ordered Sn₀.₀₆₂₅Ge₀.₅₆₂₅Si₀.₃₇₅ (P3m1), [0001] axis strained uniaxially by +1% by GFN1-xTB (tight binding) → average volume per atom 23.9 Å³ per atom
KO₃Br (R3m), +3% shear deformation between [0001] and [112̄0] by PBEsol → minimum optical phonon frequency ω_min at the Γ point (imaginary modes negative) 97.33 cm⁻¹, mean high-frequency relative permittivity 3.058, zero-frequency electronic refractive index (directional average) 1.749 [experiment: unstrained KO3Br (trigonal, R3m): refractive index 1.678 (at 589 nm, in the basal plane)]
Au₂PCl (R3m) by PBEsol → DOS near E_F (about ±0.2 eV) 0.301 states/eV per atom, mean carrier speed at the Fermi energy 5.591 10⁵ m/s
RhNiCuAl₃ (Cmcm) by r2SCAN+rVV10 → DOS near E_F (about ±0.4 eV) 0.359 states/eV per atom
LiPd2Sb (Fm-3m) by PBEsol → elastic stiffness constant C44 62.49 GPa, Poisson's ratio ν_H in the Hill approximation 0.379
2H-AlP, ε = +2% along [11̄00], all other strain components zero by GFN1-xTB (tight binding) → total energy per atom referenced to zero strain 3.182 meV per atom, applied uniaxial stress (σ > 0 for tension) 2.311 GPa
ordered Cs₀.₅Rb₀.₅PbCl₃ (P4/mmm) by MACE-MPA-0+D3(BJ) (machine-learned potential) → average volume per atom 36.4 Å³ per atom
SnSi4C5 (P3m1) by PBEsol → a 3.175 Å, lattice constant c 13.06 Å, crystal density 4.239 g/cm3, average nearest-neighbour interatomic distance 1.901 Å